At the PBEsol level, Ce2Pt5RhB2 (No. 139) shows a magnetic moment of 0.11 μB per atom.

At the PBEsol level, Cr6N2AsP (I-42m) (remark: doubtful) shows a magnetic moment of 0.07 μB per atom.

According to PBEsol, a slab cut parallel to the (001) plane of Fe2Ir5Ni2 (approximately 11 Å thick, indexed in the ordered unit cell, with Mn on the outermost Fe sites) has a magnetic moment of 0.65 μB per atom.

At the LDA+U level, cubic double perovskite Sr2CrNbO6 (remark: not the ground state) shows a magnetic moment of 0.30 μB per atom.

At the HSE06 level, ScVO3 (No. 161) shows a magnetic moment of 0.40 μB per atom.

According to r²SCAN+D3(BJ), the (10-10) face of Ti2Cu3Al (No. 194) (slab thickness = 8.5 Å) has a magnetic moment of 0.49 μB per atom.

At the LDA level, the (001) surface of FePd3Cu (Cmcm) (7.7 Å film) shows a magnetic moment of 0.81 μB per atom.

According to HSE06, the (11-20) surface of PtNi2Cu3 (P-6m2) (3.9 Å film) has a magnetic moment of 0.40 μB per atom.

At the PBEsol level, the (110) face of Cs2MnCl6 (No. 225) (slab thickness = 7.2 Å) shows a magnetic moment of 0.33 μB per atom.

At the LDA level, KV2Br3Cl3 (No. 8) shows a magnetic moment of 0.56 μB per atom.

According to rVV10, Li2IrCl6 (lithium hexachloroiridate(IV)) (No. 148) has a magnetic moment of 0.11 μB per atom.

According to r2SCAN, the (11-20) face of Co2AgAl (No. 187) (slab thickness = 5.3 Å) has a magnetic moment of 0.78 μB per atom.

At the rVV10 level, U2Pt2Sn (No. 127) shows a magnetic moment of 0.86 μB per atom.

According to r²SCAN+D3(BJ), the (001) face of Mo4AlS8 (No. 119) (slab thickness = 4.8 Å) has a magnetic moment of 0.08 μB per atom.

At the HISS level, a slab cut parallel to the (10-10) plane of CsVMo2O8 (approx. thickness 15 Å, Cr instead of the outermost Mo) shows a magnetic moment of 0.17 μB per atom.

At the HSE06 level, the (001) face of NiSiO3 (nickel metasilicate) (No. 15) (slab thickness = 7.3 Å) shows a magnetic moment of 0.40 μB per atom.

According to r2SCAN, a slab cut parallel to the (110) plane of Ir4Co5 (parent-cubic {100} orientation, thickness of about 11 Å, with replacement of the outermost cobalt by ruthenium) has a magnetic moment of 0.74 μB per atom.

According to LDA, the (110) face of CsCl-type TmCd (No. 221) (slab thickness = 5.2 Å) has a magnetic moment of 0.67 μB per atom.

According to PBEsol, the (11-20) face of AuCoO2 (No. 166) (slab thickness = 7.2 Å) has a magnetic moment of 0.22 μB per atom.

According to PBEsol, a freestanding sheet of VSnPtS6 (No. 8) (1L) has a magnetic moment of 0.11 μB per atom.

According to B3LYP, CaCu3Si4O12 (No. 204) has a magnetic moment of 0.15 μB per atom.

At the r2SCAN level, the (110) face of Pt5Ni4Cu (No. 123) (slab thickness = 7.6 Å) shows a magnetic moment of 0.58 μB per atom.

According to r2SCAN, a slab cut parallel to the (0001) plane of EuHg3 (approximately 8 Å thick) (remark: not the ground state) has a magnetic moment of 1.83 μB per atom.

At the PBEsol+U level, the (001) face of AmI2 (americium(II) iodide) (No. 14) (slab thickness = 15.2 Å) shows a magnetic moment of 2.33 μB per atom.

At the r2SCAN level, the (100) face of RhCo5Ni2 (No. 59) (slab thickness = 4.0 Å) shows a magnetic moment of 1.55 μB per atom.

At the r2SCAN level, the (110) face of MoCo3Al2 (No. 123) (slab thickness = 3.9 Å) (remark: doubtful) shows a magnetic moment of 0.73 μB per atom.

According to LDA, the (10-10) surface of CoCuSn2 (P-3m1) (3.4 Å film) has a magnetic moment of 0.21 μB per atom.

According to BEEF-vdW, the (100) face of LaCoNiP2 (No. 119) (slab thickness = 3.8 Å) has a magnetic moment of 0.00 μB per atom.

At the r2SCAN level, the (100) face of Ti2Ag3 (No. 129) (slab thickness = 5.0 Å) (remark: doubtful) shows a magnetic moment of 0.45 μB per atom.

At the HSE06 level, D03 Fe3Co shows a magnetic moment of 2.49 μB per atom. Experimentally, Fe3Co (phase not stated) has a saturation moment per atom of 2.5 μB (approximate peak value of Fe-Co alloys near this composition).

According to HSE12s, CeAl2Ge2 (No. 164) has a magnetic moment of 0.25 μB per atom.

According to LDA, the (101) face of Fe8Si (No. 139) (slab thickness = 9.3 Å) has a magnetic moment of 1.82 μB per atom.